First-principles data

* Si2N2O in Cmc21, Ir substituting for Si, 1 in 24: r²SCAN (remark: doubtful: the cell isn't fully relaxed) substitution energy 8.50 eV
* InAl2As3 in Cmc21, neutral Al-on-As antisite (next to 2 Al and 2 In), 36-atom cell, from the pure elements: r²SCAN formation energy 3.54 eV